DFT results

V_O defect in the interface region of a-La2O3 on a-HfO2, 2.3 Å deep in the a-La2O3 layer measured from interface 1, bonded to 4 La by HISS (remark: one site in one model; includes a wider rearrangement of the stack; the same calculation in HSE06 missed its lab check) => effective electron correlation energy, U_eff, of the defect in charge state 0 0.29 eV
O interstitial near the o-Hf0.5Zr0.5O2(100)/a-SiO2 interface, 1.6 Å into the orthorhombic Hf0.5Zr0.5O2 from interface 2, bonded to 2 Hf + 1 O + 1 Zr at charge +2, bonded to 1 Hf + 2 Zr at charge -2 by HSE06 (remark: one site in one model; includes a wider rearrangement of the stack; the defect moves or rebonds away from this site; this method missed its lab check) => effective electron correlation energy, U_eff, of the defect in charge state 0 1.83 eV, effective electron correlation energy, U_eff, of the defect in charge state -1 -1.45 eV
interstitial C near the interface of SiO2 on 4H-SiC(11-20), 4.7 Å into the amorphous SiO2 from interface 1, bonded to 2 O + 1 Si at charge +2, bonded to 1 O + 2 Si at charge -2 by HISS (remark: one site in one model; includes a wider rearrangement of the stack; the defect moves or rebonds away from this site; not converged with the cell's size; its depth differs with its charge; the same calculation in HSE06 missed its lab check) => effective electron correlation energy, U_eff, of the defect in charge state 0 1.65 eV
H interstitial near the o-HfO2(100)/a-SiO2 interface, 6.4 Å from interface 1 in a-SiO2, bonded to 1 O for q = +1 and to 1 Si for q = -1 by HSE06 (remark: one site in one model; the H stays a proton, with its electrons on the stack's own atoms; its depth differs with its charge; this method missed its lab check) => effective electron correlation energy, U_eff, of the defect in charge state 0 -0.99 eV
an O vacancy near the interface of HfSiO4 on Si(001), 7.1 Å into the amorphous HfSiO4 from interface 1, the upper (001) face of Si against HfSiO4, at a site bonded to 2 Hf + 1 Si by TASK (remark: one site in one model; a nearby site is lower; a lower state of another sort isn't counted; not converged with the cell's size; a lower structure may be missing; the same calculation in HSE06 missed its lab check) => effective electron correlation energy, U_eff, of the defect in charge state +1 -1.74 eV
a Ga vacancy near the interface of pseudomorphic Al0.5Ga0.5N on GaN(0001), 1.0 Å into the Al0.5Ga0.5N from interface 2, the N face, (000-1), of GaN against Al0.5Ga0.5N, at a site bonded to 4 N by r2SCAN (remark: one site in one model; the defect moves or rebonds away from this site; a broken-symmetry spin state; the same calculation in HSE06 missed its lab check) => effective electron correlation energy, U_eff, of the defect in charge state +2 -0.86 eV, effective electron correlation energy, U_eff, of the defect in charge state +1 0.52 eV